First-principles data

At the RPBE on rescaled PBEsol geometries level, a kink in the step along [1-10] on the (110) surface of Cu (space group Fm3̄m, no. 225) (unreconstructed, from the vicinal (15 17 -3) surface with kinks 7.6 Å apart and terraces 9.5 Å wide) (remark: the same calculation in r2SCAN+rVV10 missed its lab check; not converged with the slab's thickness or the k-mesh) shows a kink creation energy of 139 meV, an average distance between independent, thermally generated kinks as estimated at 25 °C of 29 nm, an average distance between independent, thermally generated kinks as estimated at 200 °C of 4.1 nm and an average distance between independent, thermally generated kinks as estimated at 400 °C of 1.6 nm.

According to LDA on rescaled PBEsol geometries, a kink in the step along [001] on the (110) surface of Mo (space group Im-3m) (unreconstructed, from the vicinal (14 7 -1) surface with kinks 10.9 Å apart and terraces 6.6 Å wide) (remark: the same calculation in r2SCAN+rVV10 missed its lab check; not converged with the slab's thickness or the k-mesh; negative in at least one functional, perhaps from numerical error or the kinks' interaction) has a kink creation energy of 5 meV.